Computed values

| Compound | Symmetry | Functional | Remark | Result |
|---|---|---|---|---|
| Pb2HfTiO6 | P4/mmm | PBEsol | doubtful: the differences between the cells may be largely numerical noise or rounding | hole mass (harmonic mean over directions) 0.444 m_e |
| HfMoN2 | P-3m1 | SevenNet-l3i5 (machine-learned potential) | without LO-TO splitting | highest zone-center phonon frequency 553 cm-1 |